Simulation summary

Q: What does LDA give for ordered Ba0.5Ca0.5AuSb (P-3m1, No. 164) (remark: without LO-TO splitting)?
A: The top zone-centre optical mode is 206 cm⁻¹.

Q: What does r2SCAN give for CdZn5O6 (cadmium zinc oxide) (P31m, No. 157)?
A: The calculated density is 5.948 g/cc, the average nearest-neighbor distance is 1.983 Å, the lattice constant a is 5.712 Å, the unit-cell edge length c is 5.288 Å and the average Cd-site bond length (4 nearest neighbors) is 2.190 Å.